C on Si's site near the interface of SiO2 on 4H-SiC(1-100), 5.8 Å into the amorphous SiO2 from interface 1, at a site bonded to 4 O
functional: HISS
remark: one site in one model; shallow levels aren't counted; includes a wider rearrangement of the stack; its depth differs with its charge
favored charge state with the Fermi energy at the 4H-SiC VBM: 1 e
q(E_F = E_C), 4H-SiC: 0.00 e